First-principles data

r²SCAN+rVV10//rev-vdW-DF2 gives Al(CH3CH(CH2)CH3)3 adsorbed on Al/Ni-terminated NiAl(110) precovered with 3.0 (Cp) per nm² (1.64 nm² cell) (remark: a rough estimate, and no saddle; the path's top lies elsewhere) an E_barrier for adlayer penetration, from the gas phase of 0.34 eV.

r²SCAN+rVV10//rev-vdW-DF2 predicts that Ru(C2H5)Cp(CO)2 adsorbed on Ru(0001) precovered with 5.0 C2H5 per nm² (lateral cell area: 1.59 nm²) (remark: the search may have missed a lower arrangement of the layer; a rough estimate, and no saddle; the path's top lies elsewhere) has an E_barrier for adlayer penetration, from the gas phase of 0.59 eV.